Computed values

first intermediate formed when water, aided by NH$_3$, cleaves the Si-N bond of the silicon nitride model cluster Si(NH$_2$)F$_2$-NHSiH$_3$ in aqueous solution, 3 further explicit waters, etchant at 1 mol/L, associative path; at this point: adduct by ωB97M-V/SMD//B3LYP-D4 => Wiberg bond order (WBO) of the silicon–nitrogen bond to the leaving group 0.75, IAO partial charge of the central Si 1.87 e, IAO atomic charge on the departing N atom -1.19 e, Si-O WBO (newly formed bond) 0.65
diffusion of subsurface H toward the Al-terminated θ-CuAl$_2$(001) surface, 1.4 H atoms/nm², from its most stable site up to 2.15 Å deep to that on the surface by RPBE on rescaled rev-vdW-DF2 geometries (remark: not checked against measurements) => overall activation barrier E$_a$ (not ZPE-corrected) 0.37 eV